Computed values

Compound & Symmetry & System & Method & Tensile surface stress averaged over directions [N/m] \\
\hline
fluorite-type CoSi2 & Fm-3m & (110) surface, ending in half a plane of CoSi2 over CoSi2 & r²SCAN & 1.3 \\
cubic Ca3AlO (110) & Pm-3m & outermost layer half a layer of Ca, subsurface CaAlO & r²SCAN & 0.5 \\